According to r2SCAN meta-GGA, a CuSbS₂(110) slab (C2/c) (9.8 Å film) has an EA of 4.46 eV. Experiment gives CuSbS2 (Pnma) an electron affinity of 3.43 eV (XPS). According to r2SCAN meta-GGA, a neutral Pt interstitial in Pt3CuAl6 (P3m1) (40-atom cell, from the pure elements) has an E_f of -1.61 eV. At the PET-OMAD-S (machine-learned potential) level, a beta-MoZnO₄(110) slab (3.6 Å film) shows a surface energy σ of 0.61 J/m². According to DFT (PBEsol), La₄SrTe₅ (I4/mmm) has a lowest optical-branch frequency at the BZ center (negative for an imaginary mode) of 24.84 cm^-1. According to r2SCAN meta-GGA, Fr2ZnCdSbAs (Cm) has a modulus of rigidity (Hill average) of 15.27 GPa, an E_VRH of 38.25 GPa, a highest phonon frequency at q = 0 for the cell used in the calculation of 215.0 cm^-1, an enthalpy of mixing ΔH_mix from the P6̄m2 end members Fr₂ZnCdAs₂ and Fr₂ZnCdSb₂ of 7.167 meV/atom, a Poisson's ratio (Hill) of 0.253 and a polycrystalline longitudinal elastic wave velocity v_l of 2.750 km/s. At the DFT-LDA level, Hf2AlGa5 (Cmmm) (remark: doubtful: it includes the strain energy of another functional's geometry) shows an enthalpy of mixing ΔH_mix from the I4/mmm end members HfGa₃ and HfAl₃ of 18.28 meV/atom. At the DFT (PBEsol) level, the (010) surface of Mg6SSe5 (C2/m) (17.2 Å film) shows an E_vac − E_VBM of 4.94 eV. At the r2SCAN meta-GGA level, a slab model of the (100) surface of In₂Te (about 9 Å thick, with Ag for the outermost In) shows an E_vac − E_F of 4.75 eV. According to HSE06+D3, a sheet of HfZr3Se8 (R-3m) (3 layers) has a conduction-band effective mass of 0.34 m_e. At the DFT-LDA level, a W₄TaTi(100) slab (Cmmm) (8.9 Å film) (remark: doubtful: it includes the strain energy of another functional's geometry) shows a surface energy σ of 3.24 J/m². According to MACE-MPA-0 (machine-learned potential), a Cu₅Ni₂Pt(100) slab (I4/mmm) (7.2 Å film) has a surface energy σ of 1.68 J/m². At the HSE06 hybrid DFT level, a CuAg₃(100) slab (P4/nmm) (4.3 Å film) (remark: doubtful: it includes the strain energy of another functional's geometry) shows a surface energy σ of 1.00 J/m².